First-principles data

r2SCAN predicts that V₂ZnN (space group #166) has a formation energy of -0.73 eV/atom.

r2SCAN gives the V(Mo)⁰ defect (site 4 of 4) in Mo₂STe₃ (space group #156) (relative to the pure elements, supercell of 36 atoms) (remark: doubtful: it includes the strain energy of another functional's geometry) a ΔE_f of 3.42 eV.

vdW-DF2 predicts that the (100) BaCu₂P₂ surface (space group #139) (film thickness 7.9 Å) (remark: doubtful: it includes the strain energy of another functional's geometry) has a surface formation energy of 0.60 J/m².

rMS-RPBEl gives the (100) orthorhombic AgInSe₂ surface (film thickness 14.6 Å) (remark: doubtful: it includes the strain energy of another functional's geometry) a surface formation energy of 0.17 J/m².